Computed values

Al₃AsGa₃Sb₅ (Pm), neutral Sb_Al (next to 1 As and 3 Sb), supercell of 24 atoms by MS-B86bl => calculated electronic gap between occupied and empty levels 0.000 eV